{"compound": "SnSe, doped with 10^18.9 cm⁻³ Na, grown at 400 °C with anion share 1", "method": "VASP (PBEsol with hybrid band edges)", "remark": "in holes, at the solubility limit", "log10 of the doping limit per cubic centimeter": 19.78}
{"compound": "ZnTe, doped with 10^16.75 cm⁻³ P, grown at 1000 °C with anion share 0.2", "method": "Our DFT code (r²SCAN)", "remark": "in holes, at the solubility limit", "log10 of the doping limit per cubic centimeter": 20.45}
{"compound": "4H-SiC with aluminum doping of 10^20.7 cm⁻³ for a growth temperature of 1700 °C and an anion share of 1", "method": "VASP (PBEsol)", "remark": "in holes, at the solubility limit", "log10 of the doping limit per cubic centimeter": 19.87}
{"compound": "GaAs:Zn ([Zn] = 10^20.3 cm⁻³, growth temperature 900 °C, anion share 0.3)", "method": "VASP (PBEsol with hybrid band edges)", "remark": "in holes, at the solubility limit", "log10 of the doping limit per cubic centimeter": 19.80}
{"compound": "Ge, doped with 10^19.92 cm⁻³ Ga, grown at 700 °C", "method": "VASP (PBEsol with hybrid band edges)", "remark": "in holes, at the solubility limit", "log10 of the doping limit per cubic centimeter": 20.49}
{"compound": "GaAs doped to 10^19.4 cm⁻³ with beryllium, grown at 750 °C in 10^−1 bar of hydrogen with the anion chemical potential a fraction 0.5 of the way from the anion-poor to the anion-rich limit, and subsequently annealed at 400 °C", "method": "Our DFT code (r²SCAN)", "remark": "in holes, at the solubility limit", "log10 of the doping limit per cubic centimeter": 20.54}
{"compound": "MoTe₂:Sb ([Sb] = 10^15.8 cm⁻³, growth temperature 800 °C, anion share 0)", "method": "VASP (PBEsol)", "remark": "in holes, at the solubility limit", "log10 of the doping limit per cubic centimeter": 19.00}
{"compound": "GaSb, doped with 10^18 cm⁻³ Zn, grown at 700 °C with anion share 1", "method": "Our DFT code (r²SCAN)", "remark": "in holes, at the solubility limit", "log10 of the doping limit per cubic centimeter": 20.80}
{"compound": "Ge:Al ([Al] = 10^18.9 cm⁻³) grown at 400 °C", "method": "Our DFT code (r²SCAN)", "remark": "in holes, at the solubility limit", "log10 of the doping limit per cubic centimeter": 20.42}
{"compound": "SnSe with 35% SnS, doped with 10^19.9 cm⁻³ Na, grown at 700 °C with anion share 1", "method": "Our DFT code (r²SCAN)", "remark": "in holes, at the solubility limit", "log10 of the doping limit per cubic centimeter": 20.70}